Calculated properties

formula  space group  system  functional  remark  result
InAl3As3Sb  P3m1  -  r²SCAN  -  unit-cell edge length a 4.167 angstrom; unit-cell edge length c 13.74 angstrom; mass per unit volume 4.358 g/cm3; avg. NN distance r_NN 2.513 angstrom
ZnCu3O4  Pm-3m  -  vdW-DF3-opt1  doubtful: the cell and its end members may not have kept one structure  alloy formation enthalpy from the Fm-3m parent compounds ZnO and CuO 0.187 meV/atom
ScAgCuGa  F-43m  -  GGA-PBEsol  -  elastic tensor component C44 48.03 GPa; Poisson's ratio (Voigt–Reuss–Hill average) 0.392
Ba2IrH5  I4mm  -  N12-SX  -  computed E_g 0.77 eV
CaLaRu2Sn2  P4mm  +4.5% biaxial strain in the (001) plane, other dimensions held  GGA-PBEsol  -  lowest Γ-point phonon frequency excluding acoustic modes (imaginary reported as negative) 67.57 1/cm
Ti4CuAg  P4/mmm  on the lattice of Ti4AuAg  r²SCAN  -  ab-plane electron-phonon resistivity at 300 K 43.84 μΩ·cm; phonon-limited resistivity along the c axis at 300 K 58.39 μΩ·cm; electron-phonon coupling constant λ 0.350; electron mean free path λ (300 K) 4.719 nm
Cs5H3F2  C2/m  +2.4% biaxial strain in the (001) plane, other dimensions held  GGA-PBEsol  -  static dielectric constant κ 12.1
TiNb2RuN2  Imm2  -  GGA-PBEsol  -  bulk resistivity at room temperature 63.8 μΩ·cm